First-principles data

crystal	symmetry	case	functional	remark	result
MgCdS2	P4/mmm	on the lattice of MgCdSe2	HSEsol	without LO-TO splitting	highest-frequency Γ mode without LO–TO splitting 221 cm⁻¹
LaCu2GeSi	I4mm	-	r2SCAN	-	resistivity ρ at 300 K 14.2 micro-ohm cm
trigonal ordered Si₀.₅Ge₀.₂₅Sn₀.₂₅	#156	(101̄0)-plane biaxial strain: -3%	LDA+SOC	-	near-Fermi-level density of states (DOS, window half-width ≈ 0.2 eV) 0.151 states/eV per atom; average electron speed at the Fermi level 4.345 10⁵ m/s
tetragonal Mo1 Si1 Ti1	#129	-	r2SCAN	-	formation energy from the elements -0.52 eV/atom